Calculated properties

C13H11Br2N2Sb (space group Cm) | r²SCAN | shortest distance from Br to its first shell of neighbours: 2.729 Å | longest distance from Br to its first shell of neighbours: 3.023 Å
NbTlOBr$_{4}$ (space group #5) | r2SCAN+rVV10 | shortest distance from Br to its first shell of neighbours: 2.551 Å | longest distance from Br to its first shell of neighbours: 2.564 Å